Calculated properties

beryllium diphosphide(001) slab (P4$_1$2$_1$2), 8.5 Å slab by HSE06 hybrid DFT -> surface formation energy 0.80 J m-2
ordered Ta$_{0.25}$Nb$_{0.75}$P (Cm), Zr substitutional on Ta (site 2 of 2), substitution level 1/4 by SCAN+rVV10 (remark: doubtful: the average over energy may be far from the value at the Fermi level itself, and can even change the other way) -> electronic DOS in a window of about ±0.4 eV centered on the Fermi energy 0.338 states/eV per atom